Q: What does r2SCAN+rVV10 give for the reaction H(g) + H* → H2(g) (abstraction by a radical) at a surface C atom on H-covered (0001̄) surface of 4H-SiC (0.98 nm² cell)?
A: The d(H–H) at the TS (bond formed) is 0.96 Å, the transition-state interatomic distance of the C–H bond broken in the reaction is 1.32 Å and the lower bound on ν‡ (imaginary mode, absolute value) is 999 cm^-1.